{"formula": "wurtzite GaN", "case": "arsenic-vacancy pair (As_N–V_N), charge 0, spin 1/2, about Cs symmetry, nucleus: Ga with 4 N at 1.94 to 1.95 Å, 3.2 Å from the atom with the most spin, mean of 2 alike", "xc": "PBEsol on HSE06 geometries", "⁶⁹Ga nuclear quadrupole coupling eQV_zz/h [MHz]": -2.67, "Voronoi atomic spin population ρ [electrons]": 0.007}
{"formula": "β-Ga2O3", "sg": "C2/m, #12", "case": "arsenic incorporated on the oxygen sublattice, charge 0, spin 1/2, on the O site with 3 Ga at a mean 1.91 Å, about Cs symmetry, nucleus: Ga with 6 O at 1.94 to 2.09 Å, 4.46 Å from the atom with the most spin, mean of 2 alike", "xc": "HSE", "remark": "this charge is never the stable one", "⁶⁹Ga nuclear quadrupole coupling eQV_zz/h [MHz]": 11.3, "quadrupolar asymmetry parameter ηQ": 0.14, "Voronoi atomic spin population ρ [electrons]": 0.004, "PAW-sphere s spin population of the atom [electrons]": 0.001, "integrated p spin density inside the atomic PAW sphere [electrons]": 0.002, "d contribution to the site's PAW-sphere spin magnetisation [electrons]": 0.001}
{"formula": "InGaZnO4", "sg": "P2/m", "case": "Re on Ga's site, Ga and Zn ordered in rows, charge +3, spin 1/2, about Cs symmetry, nucleus: Ga with 4 O at 1.84 to 1.93 Å, 3.29 Å from the atom with the most spin", "xc": "r2SCAN on HSE06 geometries", "⁶⁹Ga nuclear quadrupole coupling eQV_zz/h [MHz]": 15.2, "Voronoi atomic spin population ρ [electrons]": 0.010}